Simulation summary

Q: What does rev-vdW-DF2//r2SCAN+rVV10 give for the reaction [C2H3O2]* + MoCl5 → Cl* + [C2H3O2]MoCl4* at a full inhibitor layer of acetic acid (bound by AcOH → C2H3O2* + ½ H2; 7.6 per nm²) on Ru (0001), bare (A = 1.57 nm² per cell) (remark: not checked against measurements; the adsorbed precursor is ionized, so this holds only at about one per cell)?
A: The activation barrier from the adsorbed state is 2.50 eV.

Task: estimate the r2SCAN + defect scattering theory result for Mg incorporated on the Al sublattice in Al3Ni2 [P-3m1] (crystallographic position 2d, occupied by Al in the ideal crystal) (remark: not checked against measurements).
Answer: isotropic average of the dilute-limit defect resistivity per at.% 2.47 μΩ cm per at.%, Δρ0,a/c in the dilute limit 1.79 μΩ cm per at.% and Δρ0,c per at.% in the dilute limit 3.82 μΩ cm per at.%

Task: estimate the ωB97M-V//ωB97X-D3(BJ) result for gaseous BiMe3 (name: trimethylbismuth).
Answer: bismuth 6p content of the orbital vacated by vertical electron removal 52 %, carbon 2p content of the orbital vacated by vertical electron removal 25 %, bismuth 6s content of the orbital vacated by vertical electron removal 13 %, hydrogen 1s content of the orbital vacated by vertical electron removal 7 % and root-mean-square radius of the orbital emptied on vertical ionisation 2.0 Å

Q: What does transition-state theory on HSE06-D3(BJ)//r2SCAN+rVV10 give for the reaction Ru(tmm)(CO)3 → Ru(tmm)(CO)2* + CO (Ru(tmm)(CO)3 = tricarbonyl(trimethylenemethane)ruthenium) on α-cristobalite SiO2(101) surface with 4.9 Cl atoms per nm² (1.63 nm² supercell, gas pressure 10 Pa) (remark: r2SCAN+rVV10 missed its lab check on sticking probabilities)?
A: The log10 of the site-normalized net reaction rate in s⁻¹ at 150 °C, with competing channels neglected is -15.6, the log10 of the site-normalized net reaction rate in s⁻¹ at 250 °C, with competing channels neglected is -12.4, the log10 of the site-normalized net reaction rate in s⁻¹ at 350 °C, with competing channels neglected is -10.2 and the log10 of the site-normalized net reaction rate in s⁻¹ at 450 °C, with competing channels neglected is -8.6.